DFT results

crystal  space group  case  theory  remark  result
ZnIrP2  R3m  -  PET-OMat-S (machine-learned potential)  -  elastic constant C11 125.0 GPa; elastic constant C12 110.8 GPa; elastic constant C13 74.62 GPa; elastic constant C33 119.1 GPa; elastic constant C44 -0.54 GPa
Mg2CuO3  P-3m1  -  MACE-MPA-0 (machine-learned potential)  -  elastic constant C11 -125.6 GPa; elastic constant C12 516.6 GPa; elastic constant C13 93.37 GPa; elastic constant C33 289.4 GPa; elastic constant C44 -1284 GPa
NaBr  Pm-3m  -  AM05  -  elastic constant C11 62.58 GPa; elastic constant C12 0.40 GPa; elastic constant C44 -2.25 GPa
HfSi3C2Ge2  P3m1  -  MACE-MPA-0 (machine-learned potential)  -  elastic constant C11 196.7 GPa; elastic constant C12 82.89 GPa; elastic constant C13 79.61 GPa; elastic constant C33 230.8 GPa; elastic constant C44 -115.7 GPa
ZrNbO4  P-4m2  -  MACE-MPA-0 (machine-learned potential)  -  elastic constant C11 314.8 GPa; elastic constant C12 225.0 GPa; elastic constant C13 83.53 GPa; elastic constant C33 280.6 GPa; elastic constant C44 -35.78 GPa
Na2O  Pn-3m  on the lattice of Ag2O  LDA  -  elastic constant C11 52.24 GPa; elastic constant C12 76.38 GPa; elastic constant C44 5.46 GPa
PbZnS2  P-4m2  -  PET-OMat-S (machine-learned potential)  doubtful: the cell is unstable against strain in DFT  elastic constant C11 61.37 GPa; elastic constant C12 28.29 GPa; elastic constant C13 43.78 GPa; elastic constant C33 75.44 GPa; elastic constant C44 -21.62 GPa
Zr5VC4  P-3m1  -  PET-OMat-S (machine-learned potential)  -  elastic constant C11 308.9 GPa; elastic constant C12 77.99 GPa; elastic constant C13 46.30 GPa; elastic constant C33 285.1 GPa; elastic constant C44 -48.99 GPa
Ti4Al3Ru  Im-3m  -  PBEsol  doubtful: the cell is unstable against strain in DFT  elastic constant C11 115.8 GPa; elastic constant C12 153.8 GPa; elastic constant C44 80.46 GPa
Ti (titanium)  Im-3m  -  AM05  doubtful: the cell is unstable against strain in DFT  elastic constant C11 106.2 GPa; elastic constant C12 120.8 GPa; elastic constant C44 44.84 GPa
LaScO3 (lanthanum scandate)  P3m1  -  SevenNet-l3i5+D3(BJ) (machine-learned potential)  doubtful: the cell is unstable against strain in DFT  elastic constant C11 168.8 GPa; elastic constant C12 148.6 GPa; elastic constant C13 73.76 GPa; elastic constant C33 126.4 GPa; elastic constant C44 56.07 GPa
Pt2Cu3  P63/mmc  -  PBE  doubtful: the cell is unstable against strain in DFT  elastic constant C11 101.0 GPa; elastic constant C12 136.5 GPa; elastic constant C13 121.8 GPa; elastic constant C33 231.2 GPa; elastic constant C44 42.86 GPa